- CuPt-ordered Ga<sub>0.5</sub>Al<sub>0.5</sub>As [#160]: PET-OMat-S (machine-learned potential) average volume per atom 23.7 Å^3/atom
- AgCu [#129]: EAM (force field) average volume per atom 14.4 Å^3/atom
- ordered Sn<sub>0.25</sub>Si<sub>0.75</sub> [#156]: r²SCAN average volume per atom 23.5 Å^3/atom
- ordered In<sub>0.625</sub>Ga<sub>0.375</sub>Te [#5]: PET-OMat-S (machine-learned potential) average volume per atom 32.3 Å^3/atom
- Nb3WC4 [Pm-3m]: GGA-PBEsol average volume per atom 10.8 Å^3/atom
- ordered Sc<sub>0.25</sub>In<sub>0.25</sub>Ga<sub>0.5</sub>N [#74]: GGA-PBEsol average volume per atom 10.7 Å^3/atom
- ordered Cd<sub>0.5</sub>Hg<sub>0.5</sub>Te<sub>0.5</sub>Se<sub>0.5</sub> [#160]: PET-OMAD-S (machine-learned potential) average volume per atom 31.5 Å^3/atom
- ordered In<sub>0.8</sub>Ga<sub>0.2</sub>As [#160]: SevenNet-l3i5 (machine-learned potential) average volume per atom 28.5 Å^3/atom
- Mg4SiGe [R-3m]: r2SCAN+D3(BJ) average volume per atom 20.9 Å^3/atom
- LaZn<sub>3</sub>PbSi [#194]: PET-OMat-S (machine-learned potential) average volume per atom 21.8 Å^3/atom
- WMo3TeS7 [Pm]: PBE+D3(BJ) average volume per atom 18.5 Å^3/atom
- LaIn<sub>3</sub> [#221]: GGA-PBE average volume per atom 27.6 Å^3/atom